Calculated properties

formula, space group, method, remark, highest Γ-point phonon frequency [cm^-1]
TiNbSi4, F222, PET-MAD-S 1.6 (machine-learned potential), without LO-TO splitting, 410